* Cu4AgAl5 (space group P4/mmm), +1.2% axial strain in the [110] direction: r²SCAN+SOC DOS within ~0.2 eV of EF 0.284 states/eV per atom
* NbNiSi3 (space group Cmmm): r²SCAN+rVV10 formation energy per atom -0.29 eV atom⁻¹
* Al2Se3S2 (space group Cm), on the lattice of Ga2Se3S2: DFT-LDA electron effective mass m* 0.68 m0
* Ga2In4AsSb5 (space group Pmm2): HSE06 hybrid DFT calculated minimum direct band gap 0.192 eV
* zinc-blende Sn0.5Ge0.5: GFN1-xTB (tight binding) V/N 28.3 Å³ per atom
* CsAgS3 (space group C2/c), (001) biaxial strain, ε = -1%: GW (G₀W₀@PBEsol) calculated minimum direct band gap 2.961 eV
* LaFCl2 (space group R3m): r²SCAN+D3(BJ) orientationally averaged effective hole mass (harmonic average) 1.140 m0
* β-arsenic telluride, uniaxially strained by +2.4% along [0001], zero transverse strain: rev-vdW-DF2 calculated bandgap 0.16 eV; vs observed: unstrained As2Te3 (C2/m): band gap 1.0 eV (298 K)
* ordered Cd0.5Hg0.5S (space group P4/mmm): DFT (PBEsol) V/N 20.1 Å³ per atom
* Al2SbAsS6Se2 (space group P1): HSE06 hybrid DFT V/N 26.8 Å³ per atom
* SnH3BCl5NSi (space group P21/m): DFT-LDA formation energy per atom -0.85 eV atom⁻¹
* Nb5Mo (space group P4/mmm): OFR2 V/N 17.2 Å³ per atom
* Cu4ScInAl2S4Se4 (space group C2), (100) biaxial strain, ε = -2%: r2SCAN meta-GGA electron effective mass m* 0.23 m0
* FeGe2SeTe2 (space group Immm): r2SCAN meta-GGA (remark: not the ground state) formation energy per atom 0.06 eV atom⁻¹
* Ti3Co2RuSi3 (space group Amm2): WC (remark: doubtful: the average over energy may be far from the value at the Fermi level itself, and can even change the other way) DOS within ~0.2 eV of EF 0.611 states/eV per atom
* SrCaTiO4 (space group Cmcm), in the unit cell of SrCaGeO4: EV93 (remark: doubtful) electron effective mass m* 0.62 m0
* xenon difluoride (XeF2) (space group I4/mmm): r²SCAN+D3(BJ) orientationally averaged effective hole mass (harmonic average) 1.509 m0
* NbSn2 (space group Fddd), (001) biaxial strain, ε = -0.8%: PET-OMat-S (machine-learned potential) elastic strain energy 1.856 meV per atom, average of the two in-plane principal stresses (tension taken as positive) -1.658 GPa
* zinc-blende Si0.5Ge0.5: DFT (PBEsol) orientationally averaged effective hole mass (harmonic average) 0.147 m0
* YFeB (space group P4/nmm), (001) biaxial strain, ε = +2%: DFT (PBEsol) length of lattice vector a 3.596 Å, c 7.363 Å, crystal density 5.426 g/cm3, mean NN distance 2.281 Å, (001) out-of-plane strain -1.980 %
* NbRu2Al3 (space group P4/mmm), [001]–[100] shear strain: +1.12%: MS-PBEl calculated bandgap 0.00 eV
* HgAl2Po4 (space group I-4), +1% biaxial strain in the (001) plane: GAM elastic strain energy 0.455 meV per atom, average of the two in-plane principal stresses (tension taken as positive) 0.242 GPa
* As4Se5 (space group P21/m): optPBE-vdW (remark: doubtful) orientationally averaged effective hole mass (harmonic average) 1.669 m0
* NiTlSe (space group C2/m): PET-OMat-S (machine-learned potential) V/N 23.2 Å³ per atom